Relaxed structures from a DFT study of gaseous Cr(CO)4(PMe3); name: tetracarbonyl(trimethylphosphine)chromium

They can include metastable forms and fragments. An ion may have rearranged or come apart. Learned potentials proposed many of the starting structures.

The neutral form of Cr(CO)4(PMe3) (7 C, 1 Cr, 9 H, 4 O and 1 P atoms, singlet), relaxed in ωB97X-D3(BJ):
22
pbc="F F F"
Cr 0.013 -1.367 -0.956
C -1.879 -1.395 -0.914
O -3.026 -1.367 -0.938
C -0.047 -0.132 -2.298
O -0.087 0.688 -3.112
C 0.019 -2.786 -2.181
O 0.021 -3.616 -2.975
C 1.905 -1.306 -1.001
O 3.047 -1.225 -1.076
C 0.026 -0.185 2.372
P 0.007 0.338 0.622
C 1.404 1.503 0.543
C -1.421 1.466 0.563
H 0.021 0.68 3.052
H 0.926 -0.787 2.566
H -0.857 -0.808 2.578
H 2.346 0.965 0.72
H 1.447 1.942 -0.465
H 1.301 2.309 1.286
H -1.328 2.274 1.304
H -1.489 1.904 -0.444
H -2.347 0.904 0.753

The cation of Cr(CO)4(PMe3) (7 C, 1 Cr, 9 H, 4 O and 1 P atoms, charge +1, quartet), relaxed in ωB97X-D3(BJ):
22
pbc="F F F"
Cr 1.522 -0.073 -0.959
C 2.15 1.774 -0.502
O 2.453 2.824 -0.213
C 0.802 0.642 -2.69
O 0.346 1.05 -3.639
C 1.314 -1.932 -1.685
O 1.148 -2.982 -2.066
C 2.74 -0.799 0.461
O 3.38 -1.209 1.296
C -0.289 0.193 2.135
P -0.558 0.017 0.35
C -1.616 -1.448 0.186
C -1.633 1.411 -0.09
H 0.278 -0.669 2.516
H 0.286 1.108 2.34
H -1.251 0.249 2.668
H -2.527 -1.337 0.793
H -1.072 -2.343 0.521
H -1.904 -1.586 -0.867
H -2.539 1.413 0.535
H -1.931 1.337 -1.146
H -1.097 2.36 0.057

The anion of Cr(CO)4(PMe3) (7 C, 1 Cr, 9 H, 4 O and 1 P atoms, charge -1, doublet), relaxed in ωB97X-D3(BJ):
22
pbc="F F F"
Cr 0.009 -1.299 -1.053
C -1.797 -1.571 -0.699
O -2.934 -1.711 -0.464
C -0.043 0.014 -2.283
O -0.076 0.893 -3.061
C 0.011 -2.596 -2.371
O 0.011 -3.371 -3.241
C 1.837 -1.493 -0.767
O 2.987 -1.585 -0.575
C 0.038 -0.142 2.299
P 0.003 0.318 0.52
C 1.386 1.519 0.465
C -1.424 1.467 0.507
H 0.031 0.736 2.966
H 0.941 -0.741 2.488
H -0.837 -0.774 2.514
H 2.335 0.979 0.596
H 1.398 1.985 -0.531
H 1.295 2.3 1.238
H -1.34 2.25 1.277
H -1.483 1.931 -0.489
H -2.348 0.891 0.665

The neutral form of Cr(CO)3(PMe3) (6 C, 1 Cr, 9 H, 3 O and 1 P atoms, singlet), relaxed in ωB97X-D3(BJ):
20
pbc="F F F"
Cr 1.796 0.153 -0.463
C 3.479 0.441 -1.227
O 4.47 0.647 -1.776
C 1.215 1.733 -1.133
O 0.801 2.727 -1.564
C 1.249 -0.685 -1.975
O 0.861 -1.204 -2.936
C -0.688 -1.859 1.173
P -0.295 -0.194 0.535
C -1.666 0.116 -0.617
C -0.723 0.879 1.95
H -1.717 -1.913 1.561
H 0.011 -2.126 1.98
H -0.572 -2.592 0.361
H -1.579 -0.564 -1.476
H -1.598 1.148 -0.991
H -2.64 -0.033 -0.127
H -0.02 0.705 2.779
H -0.636 1.931 1.64
H -1.747 0.692 2.306

The cation of Cr(CO)3(PMe3) (6 C, 1 Cr, 9 H, 3 O and 1 P atoms, charge +1, sextet), relaxed in ωB97X-D3(BJ):
20
pbc="F F F"
Cr 1.521 -0.203 -1.098
C 2.159 -2.252 -1.019
O 2.461 -3.334 -0.957
C 3.045 1.113 -0.35
O 3.813 1.819 0.07
C 0.988 0.337 -3.107
O 0.674 0.628 -4.148
C -1.045 -1.473 1.148
P -0.482 0.059 0.348
C -1.959 0.673 -0.513
C -0.264 1.22 1.729
H -1.932 -1.283 1.772
H -0.244 -1.88 1.783
H -1.3 -2.222 0.385
H -2.238 -0.021 -1.319
H -1.751 1.658 -0.957
H -2.805 0.769 0.184
H 0.557 0.88 2.378
H -0.013 2.219 1.342
H -1.185 1.291 2.328

The anion of Cr(CO)3(PMe3) (6 C, 1 Cr, 9 H, 3 O and 1 P atoms, charge -1, doublet), relaxed in ωB97X-D3(BJ):
20
pbc="F F F"
Cr -1.722 -0.336 1.105
C -0.787 0.131 2.646
O -0.095 0.499 3.52
C -2.454 -1.24 -0.348
O -2.812 -1.732 -1.353
C -2.087 1.327 0.542
O -2.269 2.422 0.138
C 0.067 0.117 -1.827
P 0.163 -0.166 -0.015
C 1.306 1.201 0.431
C 1.343 -1.582 0.019
H 1.063 0.21 -2.291
H -0.507 1.04 -1.998
H -0.483 -0.712 -2.295
H 1.59 1.105 1.489
H 2.213 1.213 -0.197
H 0.764 2.152 0.313
H 1.619 -1.781 1.066
H 2.256 -1.395 -0.573
H 0.83 -2.474 -0.372
